{"formula": "calcite-type FeBO3", "case": "neutral B antisite on the Fe site (B_Fe), 40-atom cell", "xc": "r²SCAN", "avg. 1NN radial relaxation around the defect (+ outward, − inward) [Å]": -0.070, "largest atomic shift in the host crystal [Å]": 0.358}
{"formula": "CoLiAs", "sg": "P4/nmm", "case": "neutral As antisite on the Li site (As_Li), 24-atom cell", "xc": "PBEsol", "avg. 1NN radial relaxation around the defect (+ outward, − inward) [Å]": 0.039, "largest atomic shift in the host crystal [Å]": 0.128}
{"formula": "In3P2Sb", "sg": "P2", "case": "neutral vacant P site (Va_P) (site 2 of 3), 24-atom cell", "xc": "r²SCAN", "avg. 1NN radial relaxation around the defect (+ outward, − inward) [Å]": -0.229, "largest atomic shift in the host crystal [Å]": 0.518}
{"formula": "AlBi2ScO6", "sg": "R3", "case": "neutral Sc antisite on the Bi site (Sc_Bi) (site 2 of 2), 30-atom cell", "xc": "PBE", "avg. 1NN radial relaxation around the defect (+ outward, − inward) [Å]": -0.188, "largest atomic shift in the host crystal [Å]": 0.334}
{"formula": "BiRuY", "sg": "F-43m", "case": "neutral vacant Bi site (Va_Bi), 24-atom cell", "xc": "PBE", "avg. 1NN radial relaxation around the defect (+ outward, − inward) [Å]": 0.181, "largest atomic shift in the host crystal [Å]": 0.280}
{"formula": "Au3Ag3Sn2", "sg": "Amm2", "case": "neutral Au-on-Sn antisite (site 1 of 2), 32-atom cell", "xc": "PBE", "avg. 1NN radial relaxation around the defect (+ outward, − inward) [Å]": -0.048, "largest atomic shift in the host crystal [Å]": 0.100}
{"formula": "AgYF4", "sg": "R-3m", "case": "neutral vacant Ag site (Va_Ag), 24-atom cell", "xc": "PBE", "avg. 1NN radial relaxation around the defect (+ outward, − inward) [Å]": 0.200, "largest atomic shift in the host crystal [Å]": 0.354}
{"formula": "CuBa2O2Te", "sg": "P4/mmm", "case": "neutral vacant Te site (Va_Te), 24-atom cell", "xc": "PBE", "avg. 1NN radial relaxation around the defect (+ outward, − inward) [Å]": 0.002, "largest atomic shift in the host crystal [Å]": 0.104}
{"formula": "In2Sc4YN7", "sg": "Cm", "case": "neutral Y antisite on the Sc site (Y_Sc) (site 4 of 4), 28-atom cell", "xc": "PBEsol", "avg. 1NN radial relaxation around the defect (+ outward, − inward) [Å]": 0.067, "largest atomic shift in the host crystal [Å]": 0.079}
{"formula": "ordered WSe1.5Te0.5", "sg": "P3m1", "case": "neutral vacant Te site (Va_Te), 24-atom cell", "xc": "rev-vdW-DF2", "avg. 1NN radial relaxation around the defect (+ outward, − inward) [Å]": -0.125, "largest atomic shift in the host crystal [Å]": 0.162}
{"formula": "MoTiN2", "sg": "P3m1", "case": "neutral vacant N site (Va_N) (site 2 of 4), 32-atom cell", "xc": "PBE", "avg. 1NN radial relaxation around the defect (+ outward, − inward) [Å]": 0.058, "largest atomic shift in the host crystal [Å]": 0.071}
{"formula": "MoGeSi", "sg": "I4mm", "case": "neutral vacant Mo site (Va_Mo), 27-atom cell", "xc": "PBEsol", "avg. 1NN radial relaxation around the defect (+ outward, − inward) [Å]": -0.019, "largest atomic shift in the host crystal [Å]": 0.098}
{"formula": "M'-type TaYO4", "case": "neutral Y antisite on the Ta site (Y_Ta), 24-atom cell", "xc": "PBEsol", "avg. 1NN radial relaxation around the defect (+ outward, − inward) [Å]": 0.193, "largest atomic shift in the host crystal [Å]": 0.353}
{"formula": "ordered Ge0.25Si0.75", "sg": "P3m1", "case": "neutral vacant Si site (Va_Si) (site 6 of 12), 48-atom cell", "xc": "r²SCAN", "avg. 1NN radial relaxation around the defect (+ outward, − inward) [Å]": -0.088, "largest atomic shift in the host crystal [Å]": 0.337}
{"formula": "Zr3CN", "sg": "R3c", "case": "neutral vacant C site (Va_C), 30-atom cell", "xc": "r²SCAN", "avg. 1NN radial relaxation around the defect (+ outward, − inward) [Å]": 0.054, "largest atomic shift in the host crystal [Å]": 0.092}
{"formula": "ordered Ga0.2Al0.8P", "sg": "Cm", "case": "neutral vacant P site (Va_P) (site 2 of 5), 30-atom cell", "xc": "PBE", "avg. 1NN radial relaxation around the defect (+ outward, − inward) [Å]": -0.196, "largest atomic shift in the host crystal [Å]": 0.248}
{"formula": "Al4GaCuO8", "sg": "F-43m", "case": "neutral vacant O site (Va_O) (next to 3 Al and 1 Ga), 28-atom cell", "xc": "LDA", "avg. 1NN radial relaxation around the defect (+ outward, − inward) [Å]": -0.029, "largest atomic shift in the host crystal [Å]": 0.379}
{"formula": "ordered Al0.5Ga0.5N", "sg": "P3m1", "case": "neutral vacant Al site (Va_Al) (site 2 of 2), 32-atom cell", "xc": "PBEsol", "avg. 1NN radial relaxation around the defect (+ outward, − inward) [Å]": 0.205, "largest atomic shift in the host crystal [Å]": 0.216}
{"formula": "HfZrN2", "sg": "P4/nmm", "case": "neutral Hf vacancy, 32-atom cell", "xc": "PBEsol", "avg. 1NN radial relaxation around the defect (+ outward, − inward) [Å]": 0.078, "largest atomic shift in the host crystal [Å]": 0.083}
{"formula": "GaB2As3", "sg": "Cm", "case": "neutral vacant B site (Va_B), 30-atom cell", "xc": "r²SCAN", "avg. 1NN radial relaxation around the defect (+ outward, − inward) [Å]": -0.034, "largest atomic shift in the host crystal [Å]": 0.164}
{"formula": "ordered Sn0.25Si0.25Ge0.5", "sg": "Pmm2", "case": "neutral Si antisite on the Ge site (Si_Ge) (next to 2 Ge and 2 Si), 32-atom cell", "xc": "PBEsol", "avg. 1NN radial relaxation around the defect (+ outward, − inward) [Å]": -0.046, "largest atomic shift in the host crystal [Å]": 0.046}
{"formula": "Al3GaO6", "sg": "R-3", "case": "neutral Al vacancy (site 1 of 2), 40-atom cell", "xc": "PBE", "avg. 1NN radial relaxation around the defect (+ outward, − inward) [Å]": 0.121, "largest atomic shift in the host crystal [Å]": 0.316}
{"formula": "AuSn2", "sg": "Fm-3m", "case": "neutral Sn vacancy, 24-atom cell", "xc": "PBEsol", "avg. 1NN radial relaxation around the defect (+ outward, − inward) [Å]": 0.029, "largest atomic shift in the host crystal [Å]": 0.162}
{"formula": "Sc3InAlN5", "sg": "R3m", "case": "neutral Al-on-Sc antisite (site 3 of 3), 30-atom cell", "xc": "PBE", "avg. 1NN radial relaxation around the defect (+ outward, − inward) [Å]": -0.087, "largest atomic shift in the host crystal [Å]": 0.120}